Computed values

Within r²SCAN, Cs2Ba2OTe2 (space group I4/mmm) is found to have a magnetic moment of 0.00 Bohr magnetons per atom.

rhombohedral Cu2FeRh3O7 (space group #160) was studied in r²SCAN+U, where its ΔHf equals -1.03 eV per atom.